First-principles data

1. Cu5Ge [C2/m], -2.4% biaxial strain in the (100) plane: GGA-PBEsol density of states N(E) averaged over approximately EF ± 0.2 eV 0.298 states/eV per atom, strain-induced change in total energy 10.90 meV/atom, average in-plane stress (tensile positive) -6.026 GPa
2. InOPZn [Pmc21, orthorhombic]: LDA density of states N(E) averaged over approximately EF ± 0.2 eV 0.088 states/eV per atom
3. ordered IrAl0.5Ga0.5 [Fm-3m, cubic]: HSE density of states N(E) averaged over approximately EF ± 0.2 eV 0.165 states/eV per atom, average Fermi velocity 6.302 10⁵ m/s
4. Hf-Mn-In compound Hf2MnIn [P4/mmm, tetragonal]: GGA-PBEsol density of states N(E) averaged over approximately EF ± 0.2 eV 0.463 states/eV per atom, average Fermi velocity 3.248 10⁵ m/s, GH 49.30 GPa, Young's modulus (Voigt–Reuss–Hill average) 130.5 GPa, elastic stiffness coefficient c11 240.1 GPa, elastic stiffness coefficient c12 75.19 GPa
5. indium cobalt antimonide InCoSb [F-43m, cubic]: WC density of states N(E) averaged over approximately EF ± 0.2 eV 0.651 states/eV per atom, average Fermi velocity 4.887 10⁵ m/s
6. Ga2InN2Sb [P3m1, trigonal]: r²SCAN+rVV10 density of states N(E) averaged over approximately EF ± 0.2 eV 0.175 states/eV per atom
7. Au-Li compound Au8Li [I4/mmm, tetragonal], same cell size and shape as Pt8Li: r²SCAN density of states N(E) averaged over approximately EF ± 0.2 eV 0.233 states/eV per atom, GH 49.75 GPa, Young's modulus (Voigt–Reuss–Hill average) 141.1 GPa, elastic stiffness coefficient c11 383.5 GPa, elastic stiffness coefficient c12 214.2 GPa, elastic stiffness coefficient c13 266.0 GPa
8. NbNi4 [R-3m]: BEEF-vdW density of states N(E) averaged over approximately EF ± 0.2 eV 1.563 states/eV per atom, spin polarization near EF -57.23 %, largest single-site spin moment (m_max) 0.619 μ_B
9. HfTiCl6 [Fm-3m]: r²SCAN density of states N(E) averaged over approximately EF ± 0.2 eV 0.625 states/eV per atom, spin polarization near EF 100 %, GH 24.41 GPa, Young's modulus (Voigt–Reuss–Hill average) 61.51 GPa, elastic stiffness coefficient c11 110.3 GPa, elastic stiffness coefficient c12 8.98 GPa
10. Ti2W2Co2NiPt [Cmmm], +1% biaxial strain in the (001) plane: GGA-PBEsol density of states N(E) averaged over approximately EF ± 0.2 eV 0.933 states/eV per atom, strain-induced change in total energy 2.044 meV/atom, average in-plane stress (tensile positive) 2.530 GPa
11. tantalum iridium germanide Ta2IrGe2 [P4/mbm, tetragonal]: GGA-PBEsol density of states N(E) averaged over approximately EF ± 0.2 eV 0.799 states/eV per atom
12. Ta-Pt-Al compound Ta2PtAl3 [R-3m, rhombohedral]: r²SCAN+SOC density of states N(E) averaged over approximately EF ± 0.2 eV 0.411 states/eV per atom
13. Sc-Ga compound ScGa [Pnma, orthorhombic]: LDA (VWN) density of states N(E) averaged over approximately EF ± 0.2 eV 0.842 states/eV per atom
14. Pd-Ni-Au compound PdNiAu6 [I4/mmm, tetragonal], +2% equibiaxial strain in (001), other strain components zero: GGA-PBEsol density of states N(E) averaged over approximately EF ± 0.2 eV 0.518 states/eV per atom, strain-induced change in total energy 13.09 meV/atom, average in-plane stress (tensile positive) 6.561 GPa
15. HgAsP [I212121]: GGA-PBEsol density of states N(E) averaged over approximately EF ± 0.2 eV 0.108 states/eV per atom
16. 1T-SiTe2, uniaxial [11-20] strain of +3%, laterally clamped: r²SCAN+D3(BJ) density of states N(E) averaged over approximately EF ± 0.2 eV 0.410 states/eV per atom, average Fermi velocity 4.555 10⁵ m/s, strain-induced change in total energy 6.193 meV/atom, applied uniaxial stress (σ > 0 for tension) 2.377 GPa
17. YVOSe2 [C2/m], no spin: BEEF-vdW density of states N(E) averaged over approximately EF ± 0.2 eV 1.357 states/eV per atom
18. Ti2Mo2C3 [R-3m]: r²SCAN density of states N(E) averaged over approximately EF ± 0.2 eV 0.518 states/eV per atom
19. Ag-Au-In compound Ag2AuIn [P4/mmm, tetragonal]: AM05 density of states N(E) averaged over approximately EF ± 0.2 eV 0.279 states/eV per atom, average Fermi velocity 12.57 10⁵ m/s
20. cobalt copper arsenide CoCuAs [F-43m, cubic]: HSE (remark: doubtful: a missing or small moment may come from starting with too little spin, or none) density of states N(E) averaged over approximately EF ± 0.2 eV 0.589 states/eV per atom
21. PSbTe [P4/nmm, tetragonal]: SCAN+rVV10 (remark: doubtful) density of states N(E) averaged over approximately EF ± 0.2 eV 0.540 states/eV per atom
22. V-Rh-In compound V2Rh2In [I4/mmm, tetragonal], same cell size and shape as Ta2Rh2In: HSE density of states N(E) averaged over approximately EF ± 0.2 eV 0.557 states/eV per atom
23. AsInPSb [R3m, rhombohedral], at 2 GPa: r²SCAN+rVV10 density of states N(E) averaged over approximately EF ± 0.2 eV 0.173 states/eV per atom, average Fermi velocity 5.298 10⁵ m/s
24. Co-Pd compound CoPd [R-3m, rhombohedral]: PBEsol+SOC density of states N(E) averaged over approximately EF ± 0.2 eV 1.085 states/eV per atom, largest single-site spin moment (m_max) 1.879 μ_B, maximum on-site orbital magnetic moment (absolute value) 0.101 μ_B [experiment: CoPd (phase not stated): ordered moment = 1.97 μB (for Co, neutron diffraction)]
25. Mo-Ru compound Mo3Ru2 [R-3m, rhombohedral]: MS-B86bl density of states N(E) averaged over approximately EF ± 0.2 eV 0.796 states/eV per atom
26. Al2AsGa2N3 [P3m1, trigonal], uniaxial [0001] strain of -3.6%, laterally clamped: GGA-PBEsol density of states N(E) averaged over approximately EF ± 0.2 eV 0.134 states/eV per atom, strain-induced change in total energy 15.31 meV/atom, applied uniaxial stress (σ > 0 for tension) -9.981 GPa
27. Ni-Co-Sn compound Ni5Co2Sn [I4/mmm, tetragonal], at 10 GPa: HSE03 density of states N(E) averaged over approximately EF ± 0.2 eV 0.391 states/eV per atom, spin polarization near EF -38.07 %, largest single-site spin moment (m_max) 2.215 μ_B
28. hafnium nitride Hf4N3 [R-3m, rhombohedral], (0001) plane strained biaxially by -1.5%: r²SCAN density of states N(E) averaged over approximately EF ± 0.2 eV 0.332 states/eV per atom, strain-induced change in total energy 10.11 meV/atom, average in-plane stress (tensile positive) -8.066 GPa
29. AsSe [F-43m, cubic], at 4.5 GPa: MVS density of states N(E) averaged over approximately EF ± 0.2 eV 0.565 states/eV per atom, average Fermi velocity 7.952 10⁵ m/s
30. Cr-Ni compound CrNi3 [Pmmm, orthorhombic], (001) plane strained biaxially by +1.5%: TASK density of states N(E) averaged over approximately EF ± 0.2 eV 1.323 states/eV per atom, average Fermi velocity 1.885 10⁵ m/s, spin polarization near EF 17.24 %, largest single-site spin moment (m_max) 2.887 μ_B
31. TaW2N3 [R32], on the lattice of TaV2N3: GGA-PBEsol density of states N(E) averaged over approximately EF ± 0.2 eV 0.385 states/eV per atom, GH 279.3 GPa, Young's modulus (Voigt–Reuss–Hill average) 727.1 GPa, elastic stiffness coefficient c11 930.6 GPa, elastic stiffness coefficient c12 358.0 GPa, elastic stiffness coefficient c13 459.2 GPa
32. palladium lead arsenide Pd5PbAs [P4/mmm, tetragonal]: r²SCAN+rVV10 density of states N(E) averaged over approximately EF ± 0.2 eV 0.443 states/eV per atom